clean, distorted cubic TaN(100) surface, surface Ta atom (bonded to 5 N, and to Cl of the adsorbate; 0.6 Å below the adsorbate-free surface's top heavy atom; one of 2 alike) beside intact adsorbed BCl3, adsorbate coverage of 0.65 per nm²; r2SCAN ΔSCF on r2SCAN+rVV10 geometries (remark: its lab check passed, but had no case like this; the thin slab distorts; the surface is metastable, as it has a lower form; the slab is probably too thin, so it may be 0.4 eV off; a bond of the surface opens); core-level Ta 4f7/2 binding-energy shift (relative to the substrate's own line) -0.15 eV; initial-state part of the Ta 4f7/2 shift (relative to the substrate's own line) -0.27 eV; final-state (screening) part of the Ta 4f7/2 shift (relative to the substrate's own line) 0.12 eV